Within r²SCAN+rVV10, vacancy-ordered double perovskite Br₆Cs₂Ti is found to have a density of 4.40 g/cm³, an energy above competing phases of -82 meV/atom and a cohesive energy of 3.47 eV/atom.
Within r2SCAN, SrAg2Ge2 (I4/mmm) is found to have a density of 6.93 g/cm³, an energy above competing phases of -3 meV/atom, a cohesive energy of 3.42 eV/atom and a states at Fermi level of 0.29 per eV per atom.